Computed values

At the r²SCAN+rVV10 level, BaTiO3 (perovskite, 8 f.u. cell, 1 Ca in place of Ba, 1 Hf in place of Ti) (one quasi-random cell, stress-free, space group R3m) (remark: not checked against measurements) shows an effective coordination number of Ca of 9.1, a largest displacement of Ca from its ideal site of 0.38 Å, a mean bond length of Ti of 1.943 Å, a shortest bond of Ti of 1.855 Å, an effective coordination number of Ti of 5.1 and a largest displacement of Ti from its ideal site of 0.21 Å.